DFT results

Q: What does DFT-HSE06 give for an Ir interstitial (Irᵢ) in diamond cubic Si (charge 0, spin 1/2, about Cs symmetry, nucleus: Si with 4 Si at 2.33 to 2.52 Å and 1 Ir at 2.44 Å, 3.96 Å from the atom with the most spin, mean of 2 alike) (remark: the isotropic part lacks core polarization)?
A: The isotropic HFCC of ²⁹Si is 7.43 MHz and the axial spin-dipolar term b of the ²⁹Si A-tensor (A∥ = a_iso + 2b) is -2.70 MHz.